crystal  space group  system  functional  remark  result
rubidium potassium aluminum fluoride RbKAlF5  Pmmm, no. 47  -  SevenNet-0 (machine-learned potential)  -  formation energy -3.23 eV atom⁻¹
L12 MnZn3  -  -  LDA+SOC  not the ground state  total magnetic moment per atom 0.57 μB/atom
Ba3NF3  P21/m  -  DFT-PBEsol  -  incompressibility 47 GPa
TiMo2  Fmmm  -  vdW-DF2  -  average volume per atom 16.8 A^3/atom
Zr-Hf-Ru compound Zr4HfRu  P4/mmm, no. 123  -  DFT (LDA)  -  DOS within ~0.2 eV of E_F 1.007 states/eV per atom
Si6C3Sn2Ge  Fmm2  -  sX-LDA  doubtful: it includes the strain energy of another functional's geometry  E_mix (ref. Si2CSn and Si2CGe, both Fmm2) 1.346 meV atom⁻¹
Zn7Se4S2Te  Cm, no. 8  under +3.6% shear between [001] and [010]  DFT-PBEsol  -  E_strained − E_unstrained 3.602 meV atom⁻¹; shear stress 1.449 GPa
Mg3PBr3  Pm, no. 6  -  vdW-DF2  -  G_H 9.57 GPa; aggregate Young's modulus Y (VRH) 24.79 GPa; Poisson's ratio from the Hill-averaged bulk and shear moduli 0.296; polycrystalline longitudinal elastic wave velocity v_l 3.543 km s⁻¹; isotropic aggregate V_S 1.908 km s⁻¹
Cu6Te3Se  R3, no. 146  -  DFT-r2SCAN  without LO-TO splitting  top zone-centre optical mode 220 cm-1
Y-Cu-Au compound Y10CuAu  I4/mmm, no. 139  -  DFT-r2SCAN  -  formation energy -0.15 eV atom⁻¹
Fr2AsOCl3F2  Cm, no. 8  -  r2SCAN+D3(BJ)  -  electron effective mass 0.86 m_e
rubidium manganese selenide RbMnSe2  I-4m2, no. 119  -  DFT (LDA)  -  DOS within ~0.2 eV of E_F 0.429 states/eV per atom; avg. Fermi velocity v_F 3.259 10⁵ m/s; spin polarization around the Fermi energy 100 %; maximum spin magnetic moment on a single atom 4.018 Bohr magnetons